With LAK on r2SCAN geometries, we obtain for a Zn atom (bonded to 4 O at 1.93 to 1.99 Å) in low-density a-InGaZnO4 (ρ = 4.75 g/cm³) (defect-free, quenched sample 4) (remark: such values missed their lab check; a learned potential made the glass) a ⁶⁷Zn NMR quadrupolar coupling parameter C_Q of -12.6 MHz.
With r2SCAN on r2SCAN+rVV10 geometries, we obtain for the reaction B-N + NH3 → B-NH2 + H-N of one molecule with one B-N bond in non-crystalline sp² BN (at one 1.48 Å bond picked for a low transition state, with the attacked B bonded to 3 N, and the leaving N to 3 B at angles of 102° and 143° to the bond) (remark: not checked against measurements; the glass is a bond-switching model) an insertion energy of the intact molecule from the gas phase to a site beside the bond in the empty glass of -1.06 eV.
Calculations on a free-standing rutile (P42/mnm) GeO2(110) slab with 4 cation layers (2×1 cell, with 2 × (O replaced by NH) on each face per 36 Å² cell) with r2SCAN+rVV10 (remark: not checked against measurements) yield a deviation of the cation interplanar spacing d_1,2 from its bulk value (planes indexed from the surface, averaged over the two film surfaces) of 0.0 % and a deviation of the cation interplanar spacing d_2,3 from its bulk value (planes indexed from the surface, averaged over the two film surfaces) of 0.5 %.
With r2SCAN+rVV10, we obtain for Rh2 supported on H-capped Si(110), with a single H atom per top-layer Si atom (lowest form found, including any reaction with the surface) (remark: this method missed its lab check; it reacts with the surface, and a lower structure may well be missing) a cluster binding energy per atom vs. separated adatoms on the surface (positive = bound) of 0.53 eV, an E/atom above the bulk metal of 1.04 eV and a binding energy per atom relative to free atoms (positive = bound) of 4.75 eV.
Calculations on the gas-phase ion-pair formation e⁻ + SiF3(hfac) → SiF2(hfac)⁺ + F⁻ + e⁻ (hfac: hexafluoroacetylacetonato) with B2GP-PLYP-D3(BJ)//ωB97X-D3(BJ) (remark: not checked against measurements) yield a 0 K thermochemical threshold energy of 9.07 eV.
With r2SCAN meta-GGA, we obtain for polar orthorhombic (Pca21) ZrO2 with Mg on 6.25% of the cation sites and compensating vacancies on 3.12% of the O sites ((001) film at +2% biaxial strain, one quasi-random Zr30Mg2O62 cell, single domain, axis 1 the long one and 3 along the polarization as counted from fluorite) (remark: not checked against measurements; the polar phase is strongly distorted) an elastic constant C44 of 58 GPa, an elastic constant C55 of 35 GPa and an elastic constant C66 of 66 GPa.
Calculations on an O atom (of a hydroxyl; neighbours Zn at 2.04 Å (which has 4 O), Zn at 2.05 Å (4 O), In at 2.24 Å (6 O); H at 0.970 Å; 0.97 Å from the defect) at interstitial H (charge +1; as a hydroxyl; nearest metals Zn at 2.5 Å, Zn at 2.5 Å, In at 2.8 Å, In at 2.9 Å and In at 3.1 Å) in amorphous In-Zn-O with In:Zn = 1:1 with LAK ΔSCF on r2SCAN geometries (remark: a learned potential made the glass; without the cell's charged background, about 0.2 eV higher per unit of positive charge) yield an O 1s core-level shift (CLS) from the mean O binding energy in the pristine film of 2.29 eV.
With HSE06 on r2SCAN+rVV10 geometries, we obtain for Si-substituted ZrO2 with the tetragonal P42/nmc structure and an Si cation fraction of 6.25% (clamped to the polar phase's (001) plane at -3% biaxial strain, in its own lowest orientation, one quasi-random Zr30Si2O64 cell) (remark: not checked against measurements; the tetragonal cell is distorted, and is tetragonal only on average) a calculated bandgap energy (counting any defect levels) of 5.7 eV.
With r2SCAN meta-GGA, we obtain for Ni3Sb (Pmmn) (with the a axis shorter than b) (remark: not checked against measurements) a total Fermi surface area, summed over both spins of 35.5 Å⁻², an average carrier speed at the Fermi level of 4.49 ×10⁵ m/s and an electronic density of states at the Fermi energy, N(E_F) of 0.711 states/(eV atom).
Calculations on hexagonal Si3N4 (P63/m) (β-Si3N4-type structure, in compression along [10-10], other stresses relaxed) with r2SCAN meta-GGA yield a relative volume change at 12% compressive strain of -6.0 %, a relative volume change at 13% compressive strain of -6.7 % and a relative volume change at 14% compressive strain of -7.3 %.
With r2SCAN meta-GGA, we obtain for an O vacancy near the interface of amorphous Al2O3 on amorphous In3GaZn2O8 (1.3 Å into the amorphous Al2O3 from interface 1) (remark: one site in one model; shallow levels aren't counted; a nearby site is lower; a lower state of another sort isn't counted; a lower structure may be missing) a most stable charge state over the full E_F range of the a-In3GaZn2O8 bandgap of 2 e.
With HSE06 ΔSCF, we obtain for an O atom (bonded to 3 Al at 1.83 to 1.90 Å; 2.6 Å from the defect's centre; 4.1 Å into the amorphous Al2O3 from the interface) at an O vacancy (charge 0; 5.8 Å into the amorphous Al2O3 from the interface) in a stack of Al2O3 film on a cation-terminated (001) In0.5Ga0.5As substrate (remark: atoms' shifts narrowly missed their lab check; one small model of the interface; the alloy is an ordered stand-in) a ΔE_B(O 1s) relative to the same atom in the defect-free system of -0.01 eV.
Calculations on tetragonal (P42/nmc) Hf0.5Zr0.5O2 with Zn on 3.12% of the cation sites and compensating vacancies on 1.56% of the O sites (clamped to the polar phase's (001) plane at +2% biaxial strain, in its own lowest orientation, one quasi-random Zr16Hf15ZnO63 cell) with r2SCAN+rVV10 (remark: the tetragonal cell is distorted, and is tetragonal only on average) yield a calculated density of 7.827 g/cm3 and an effective polar phonon frequency ω_eff of 146 cm-1.
Calculations on gaseous MoCpMe(CO)3⁺ (doublet, cation of: tricarbonyl(cyclopentadienyl)(methyl)molybdenum) with ωB97X-D3(BJ) yield a Mo Hirshfeld charge of 0.46 e, a Hirshfeld (stockholder) charge of coordinated cyclopentadienyl of 0.30 e, a sum of Hirshfeld atomic charges over the CH3 ligand of -0.09 e, an algebraically smallest Hirshfeld charge of an individual carbon monoxide ligand of 0.08 e, a most positive Hirshfeld fragment charge of any coordinated CO of 0.12 e and a Hirshfeld spin population on the Mo atom of 0.68.
With B3LYP-D4/C-PCM, we obtain for the transition state in the aqueous cleavage of the Si-Si bond of Si(OH)3-SiH3 (a cluster model of silicon) by water (no further explicit waters, etchant at 1 mol/L, direct path with no adduct; at this point: Si-O forms, Si-Si breaks and H transfer) a distance between the central Si and the leaving Si of 3.130 Å, an imaginary-mode frequency ν_i (magnitude) of 283 cm-1, a length of the forming Si–O bond of 1.773 Å and an angle between the incoming and leaving groups at the reaction center of 75 deg.
With binary-encounter-Bethe (BEB) theory on Hartree-Fock orbitals with an ωB97M-V threshold, we obtain for gaseous Mo(CO)5(PH3) (name: pentacarbonyl(phosphine)molybdenum) (remark: not checked against measurements; Hartree-Fock's electronic state may differ from DFT's) a k_ion (Maxwellian electrons, k_BT = 2 eV) of 1.3e-15 m³/s, a k_ion (Maxwellian electrons, k_BT = 3 eV) of 6.8e-15 m³/s, a k_ion (Maxwellian electrons, k_BT = 5 eV) of 3.3e-14 m³/s and a k_ion (Maxwellian electrons, k_BT = 10 eV) of 1.5e-13 m³/s.